Simulation summary

Calculations on Mo4Nb3W (P4/mmm) with DFT-r2SCAN (remark: metallic, and in good metals electrons carry most of the heat) yield a κe (Wiedemann–Franz, 300 K) of 150 W/(m·K), a B/G of 2.54, a longitudinal sound velocity vL of 5.87 km/s, a transverse speed of sound of 2.98 km/s, a mean sound speed of 3.34 km/s, a Debye temperature θD of 391 K and a lower limit of lattice thermal conductivity of 1.0 W/(m·K).
With DFT-r2SCAN, we obtain for Al4IrLa2Rh (Amm2) a reflectivity at 450 nm of 48 %, a reflectivity at 550 nm of 52 %, a reflectivity at 633 nm of 54 % and a reflectivity at 650 nm of 55 %.
With DFT-r2SCAN, we obtain for CaPPd5 (P4/mmm) a Ca 3d partial density of states at the Fermi level per eV per Ca atom of 0.12, a Pd 4d partial density of states at the Fermi level per eV per Pd atom of 0.11 and a P 3p partial density of states at the Fermi level per eV per P atom of 0.25.
Calculations on Ca2P3Pt7Zr (I-4m2) with DFT-r2SCAN yield a calculated electronic band gap of 0.00 eV.